| compound | space group | functional | remark | highest-frequency Γ mode without LO–TO splitting [cm-1] |
|---|---|---|---|---|
| rhombohedral ordered Ga0.4Al0.6Sb | R3m | r2SCAN | without LO-TO splitting | 330 |
| rhombohedral AuLaO2 | R-3m | HSE06 | without LO-TO splitting | 641 |